When NiSO4·H2O (C2/c) is calculated with vdW-DF-cx, the calculated band-gap energy is 1.47 eV.
Experimentally, Tl3TaS4 (I-43m) has an optical gap of 2.6 eV (optical transmittance edge). We ran PBE0 on cubic Tl3TaS4 (I-43m) (lattice parameters and atomic positions from r2SCAN+rVV10) and found that its calculated band-gap energy is 3.90 eV.